formula	system	theory	remark	effective activation Gibbs energy at 25 °C (maximum rise above the lowest preceding minimum, reactants included) [kJ/mol]
water attack on the SiN_x model cluster SiF₃-N(SiH₃)₂ in the aqueous phase with rupture of the Si–N bond	in pure water, 3 extra waters treated explicitly, associative pathway other than the most favorable one found	LC-ωPBE-D3(BJ)/SMD//B3LYP-D4	this method missed its lab check; ωB97M-V's Si-N barriers are far below those from measured etch rates	34.5